Simulation summary

With DFT-HSE06, we obtain for SrGeF (space group #166) a calculated energy gap of 1.11 eV.
Calculations on Ni5In2Pb (space group I4/mmm) with TASK yield a calculated energy gap of 0.00 eV.
Calculations on fcc cobalt (spins tetrahedral) with DFT-PBEsol yield a calculated energy gap of 0.00 eV. Measurements on Co (A1, Fm-3m) find a band gap of 0 eV (metallic, no gap).
With WC, we obtain for NiAs-type magnesium telluride (space group #194) (-1% uniaxial strain along [1-100]) a calculated energy gap of 0.89 eV. Measurements on unstrained MgTe (phase not stated) find a band gap of 3.49 eV.
Calculations on Cd2OSe (space group #122) (at 2 GPa) with revM06 yield a calculated energy gap of 2.33 eV.
With DFT-r2SCAN, we obtain for LaZn2SbAs (space group #129) a calculated energy gap of 0.00 eV.
With HSEsol, we obtain for Ba2SnO2S2 (space group #11) a calculated energy gap of 3.32 eV.
With DFT-r2SCAN, we obtain for ZnHfO3 (space group #148) (on the lattice of ZnTiO3) a calculated energy gap of 4.67 eV.
With DFT-HSE06, we obtain for YAlCO (space group #166) (-2.4% uniaxial strain along [11-20], other dimensions held) a calculated energy gap of 1.13 eV.
With DFT-HSE06, we obtain for SrRuO3 (space group P63mc) (at 5 GPa) a calculated energy gap of 0.00 eV. When SrRuO3 (Pnma) at ambient pressure is measured, the band gap is 0 eV (a metal, no gap).
With TASK, we obtain for double perovskite strontium aluminum tantalate (+2% uniaxial strain along [110]) a calculated energy gap of 4.63 eV.
Calculations on C5FeTe5 (space group #15) with rVV10 yield a calculated energy gap of 0.46 eV.
With HSEsol+SOC, we obtain for AgInGa5 (space group P4/mmm) a calculated energy gap of 0.00 eV.
With DFT-r2SCAN, we obtain for TiNbN2 (space group #123) (+1.6% biaxial strain in the (001) plane) a calculated energy gap of 0.00 eV.
With SCAN+rVV10, we obtain for Ba2CuInO3S (space group #129) (+4.5% shear strain between [110] and [001]) (remark: doubtful: the cells may differ in a second way, such as a distortion that only some of them made, so their differences needn't come from the stated change) a calculated energy gap of 0.92 eV.
With DFT-HSE06, we obtain for In5GaAlN7 (space group #160) (-1.5% uniaxial strain along [0001], other dimensions held) a calculated energy gap of 1.79 eV.
Calculations on RbCeTe2 (space group #166) with DFT-HSE06 yield a calculated energy gap of 2.12 eV.
With HSE06+D3, we obtain for CH3GeNO (space group #62) a calculated energy gap of 6.56 eV.
With MS-PBEl, we obtain for C2Cl16Si6 (space group P-1) a calculated energy gap of 5.04 eV.
With PBEsol0, we obtain for RbOsF6 (space group #166) a calculated energy gap of 4.23 eV.
With HSEsol, we obtain for Ag2SiSe3 (space group P21/c) a calculated energy gap of 1.61 eV.
Calculations on InGa2Al3P6 (space group #156) with DFT-HSE06 yield a calculated energy gap of 1.99 eV.
With DFT-HSE06, we obtain for FeCo6Pd (space group #25) a calculated energy gap of 0.00 eV.
Calculations on C5H5BO4 (space group #14) (+2.4% biaxial strain in the (001) plane) with HSE06+D3(BJ) yield a calculated energy gap of 3.76 eV.